Computed values

Q: What does optB88-vdW give for Hf substituting for Zr in ZrPdTe4 [P-3m1] (1 in 4)?
A: The average DOS within approximately ±0.4 eV of the Fermi level is 0.444 states/eV per atom.

Q: What does PBEsol give for an Al_{Fe} center (site 3 of 3) in NiPt₂Fe₂Mn [P4/mmm] (site fraction 1/16) (remark: not the ground state)?
A: The average DOS within approximately ±0.4 eV of the Fermi level is 0.998 states/eV per atom, the spin polarization P close to the Fermi level is -31.27 %, the net magnetic moment of the simulation cell (spin only) is 78.97 Bohr magnetons and the highest spin moment of any atom is 3.247 Bohr magnetons.

Task: estimate the optB88-vdW result for a Sn_{Fe} center in FeCo₂Si [Fm3̄m] (25% Sn doping).
Answer: average DOS within approximately ±0.4 eV of the Fermi level 0.914 states/eV per atom, spin polarization P close to the Fermi level -53.34 %, net magnetic moment of the simulation cell (spin only) 17.24 Bohr magnetons and highest spin moment of any atom 2.874 Bohr magnetons

Task: estimate the rVV10 result for Nb₂PdSe₆ [C2/m].
Answer: average DOS within approximately ±0.4 eV of the Fermi level 0.246 states/eV per atom